isolated slab with 6 metal-atom layers built from bulk P21/c HfO2 in the (100) orientation, with 1 H2O taken up on each face per 27 Å² cell | r2SCAN+rVV10 (remark: not checked against measurements; sensitive to the arrangement of H) | magnitude of the difference between its faces' vacuum levels: 0.00 eV | change in ionisation energy from the bare film (from the bulk band edge, mean of both faces): -1.01 eV
Pca2_1 Hf0.5Zr0.5O2 (010) slab in vacuum (6 cation layers), polar axis c, Hf and Zr in alternate planes, with 2 H2O taken up on each face per 27 Å² cell | LDA on r2SCAN+rVV10 geometries (remark: not checked against measurements; sensitive to the arrangement of H) | magnitude of the difference between its faces' vacuum levels: 0.00 eV
a free-standing (101) film of 5 cation layers cut from tetragonal (P42/nmc) ZrO2, indexed on a 3.6 × 3.6 × 5.2 Å cell, with 1 HF taken up on each face per 45 Å² cell | LDA on r2SCAN+rVV10 geometries (remark: not checked against measurements; sensitive to the arrangement of H) | magnitude of the difference between its faces' vacuum levels: 0.01 eV